Simulation summary

We ran CCSD(T)//ωB97X-D3(BJ) on the ligand-exchange pathway from GaH2(CH3) + AlH3 to GaH3 + AlH2(CH3) in the gas phase (remark: not checked against measurements; the saddle lies below the separated products; its basis overbinds saddles with such heavy atoms, so the barrier is probably too low) and found that its activation enthalpy at 298 K (from separated reactants, singlet path) is -44.7 kJ/mol.
When the gas-phase oxidative-addition pathway from CuCl + HBr to CuHBrCl is calculated with ωB97M-V//ωB97X-D3(BJ) (remark: this method missed its lab check on activation energies), the activation enthalpy at 298 K (from separated reactants, triplet path) is 238.2 kJ/mol.
We ran PW6B95-D3(BJ)//ωB97X-D3(BJ) on the gas-phase protolysis WH(CH3O)Cp2 + CH3OH → W(CH3O)2Cp2 + H2 (remark: the same calculation in ωB97M-V missed its lab check on activation energies) and found that its activation enthalpy at 298 K (from separated reactants, singlet path) is 214.4 kJ/mol.
When the silylation channel of the gas-phase HfF4 + SiHCl3 reaction leading to Hf(SiCl3)F3 + HF is calculated with ωB97M-V//ωB97X-D3(BJ) (remark: not checked against measurements; the saddle lies below the separated products), the activation enthalpy at 298 K (from separated reactants, singlet path) is 197.1 kJ/mol.
We ran PBE0-D3(BJ)//ωB97X-D3(BJ) on the gas-phase abstraction Sn(CH3)4 + O → Sn(CH2)(CH3)3 + OH (remark: the same calculation in ωB97M-V missed its lab check on activation energies) and found that its activation enthalpy at 298 K (from separated reactants, triplet path) is -1.9 kJ/mol.
When ReF6 + HCl → ReClF5 + HF (gas-phase protonolysis) is calculated with CCSD(T)//ωB97X-D3(BJ) (remark: the same calculation in ωB97M-V missed its lab check on activation energies; strong spin-orbit coupling is left out; its basis overbinds saddles with such heavy atoms, so the barrier is probably too low), the activation enthalpy at 298 K (from separated reactants, doublet path) is 95.3 kJ/mol.
We ran PBE0-D3(BJ)//ωB97X-D3(BJ) (ωB97X-V for some structures) on the gas-phase oxidative addition Ru(cymene) + CH3OH → RuH(cymene)(CH3O) (cymene: p-cymene) (remark: the same calculation in ωB97M-V missed its lab check on activation energies) and found that its activation enthalpy at 298 K (from separated reactants, singlet path) is -12.4 kJ/mol.
We ran ωB97M-V//ωB97X-D3(BJ) on the ligand-exchange pathway from TiH3Cl + SiH4 to TiH4 + SiH3Cl in the gas phase (remark: not checked against measurements; the saddle lies below the separated products) and found that its activation enthalpy at 298 K (from separated reactants, singlet path) is 93.0 kJ/mol.
We ran PW6B95-D3(BJ)//ωB97X-D3(BJ) on GeH2(NH2)2 + NH3 → GeH(NH2)3 + H2 (gas-phase protonolysis) (remark: the same calculation in ωB97M-V missed its lab check on activation energies) and found that its activation enthalpy at 298 K (from separated reactants, singlet path) is 158.9 kJ/mol.
We ran ωB97M-V//PBE0-D3(BJ) on the gas-phase reaction As(iPr)3 → AsH(iPr)2 + propene (remark: not checked against measurements) and found that its activation enthalpy at 298 K (one step) is 277.4 kJ/mol, its Gibbs energy of activation at 298 K and 1 bar (one step) is 274 kJ/mol, its Gibbs energy of activation at 500 K and 1 bar (one step) is 272 kJ/mol and its Gibbs energy of activation at 700 K and 1 bar (one step) is 271 kJ/mol.
When RuF5 + H2O2 → Ru(OOH)F4 + HF (gas-phase protonolysis) is calculated with PW6B95-D3(BJ)//ωB97X-D3(BJ) (ωB97X-V for some structures) (remark: the same calculation in ωB97M-V missed its lab check on activation energies), the activation enthalpy at 298 K (from separated reactants, quartet path) is -25.6 kJ/mol.
When the gas-phase protolysis NbH3Cp2 + HCOOH → NbH3(HCOO)Cp + CpH is calculated with PW6B95-D3(BJ)//ωB97X-D3(BJ) (remark: the same calculation in ωB97M-V missed its lab check on activation energies; part of the path wasn't followed, so the barrier may be higher), the activation enthalpy at 298 K (from separated reactants, singlet path) is 161.8 kJ/mol.
We ran r2SCAN-D4//ωB97X-D3(BJ) on the ligand-exchange pathway from WO2Cl2 + SiH(CH3)3 to WH(O)2Cl + SiCl(CH3)3 in the gas phase (remark: not checked against measurements) and found that its activation enthalpy at 298 K (from separated reactants, singlet path) is 72.0 kJ/mol.
We ran r2SCAN-D4//ωB97X-D3(BJ) on the gas-phase ligand exchange Pt(CH3)3Cp + SiH3N(CH3)2 → Pt(N(CH3)2)(CH3)2Cp + SiH3CH3 (remark: not checked against measurements) and found that its activation enthalpy at 298 K (from separated reactants, singlet path) is 164.0 kJ/mol.
We ran PW6B95-D3(BJ)//ωB97X-D3(BJ) on the gas-phase oxidative-addition pathway from MoI4 + CH4 to MoH(CH3)I4 (remark: the same calculation in ωB97M-V missed its lab check on activation energies) and found that its activation enthalpy at 298 K (from separated reactants, singlet path) is 201.5 kJ/mol.
When the gas-phase abstraction Rh(MeCp)(chd) + NH2 → Rh(cyclo[C(CH2)CHCHCHCH])(chd) + NH3 (chd: 1,3-cyclohexadiene) is calculated with ωB97M-V//ωB97X-D3(BJ) (remark: this method missed its lab check on activation energies), the activation enthalpy at 298 K (from separated reactants, doublet path) is 24.4 kJ/mol.
When the gas-phase ligand exchange RhCl3 + Si(CH3)3(N(CH3)2) → Rh(N(CH3)2)Cl2 + SiCl(CH3)3 is calculated with ωB97M-V//ωB97X-D3(BJ) (remark: not checked against measurements; the saddle lies below the separated products; a ground state's spin is unsure), the activation enthalpy at 298 K (from separated reactants, singlet path) is -100.9 kJ/mol.
When ZrCl4 + CH3CH2OH → Zr(CH3CH2O)Cl3 + HCl (gas-phase protonolysis) is calculated with CCSD(T)//ωB97X-D3(BJ) (remark: the same calculation in ωB97M-V missed its lab check on activation energies; its basis overbinds saddles with such heavy atoms, so the barrier is probably too low), the activation enthalpy at 298 K (from separated reactants, singlet path) is -7.4 kJ/mol.
When the gas-phase protolysis Rh(NH2)2F4 + NH3 → Rh(NH2)3F3 + HF is calculated with r2SCAN-D4//ωB97X-D3(BJ) (remark: the same calculation in ωB97M-V missed its lab check on activation energies), the activation enthalpy at 298 K (from separated reactants, quartet path) is 47.4 kJ/mol.
When the Si(CH3)3(N(CH3)2) + SiH3CH3 product channel of the gas-phase Si(CH3)4 + SiH3N(CH3)2 reaction is calculated with r2SCAN-D4//ωB97X-D3(BJ) (remark: not checked against measurements), the activation enthalpy at 298 K (from separated reactants, singlet path) is 209.2 kJ/mol.
We ran ωB97M-V//ωB97X-D3(BJ) on the gas-phase silylation MnCp2 + SiH4 → Mn(SiH3)Cp + CpH (remark: not checked against measurements; a ground state's spin is unsure) and found that its activation enthalpy at 298 K (from separated reactants, sextet path) is 145.8 kJ/mol.
We ran ωB97M-V//ωB97X-D3(BJ) on the gas-phase abstraction MoO2(acac)2 + OH → MoO2(CH3C(O)CHC(CH2)O)(acac) + H2O (acac: acetylacetonate) (remark: this method missed its lab check on activation energies) and found that its activation enthalpy at 298 K (from separated reactants, doublet path) is -10.8 kJ/mol.
When the gas-phase ligand exchange GeH3CH2CH3 + Zn(C2H5)2 → GeH2(CH2CH3)2 + ZnH(C2H5) is calculated with PBE0-D3(BJ)//ωB97X-D3(BJ) (remark: not checked against measurements), the activation enthalpy at 298 K (from separated reactants, singlet path) is 125.5 kJ/mol.
We ran PBE0-D3(BJ)//ωB97X-D3(BJ) on HfF3I + HI → HfF2I2 + HF (gas-phase protonolysis) (remark: the same calculation in ωB97M-V missed its lab check on activation energies; the saddle lies below the separated products) and found that its activation enthalpy at 298 K (from separated reactants, singlet path) is 24.1 kJ/mol.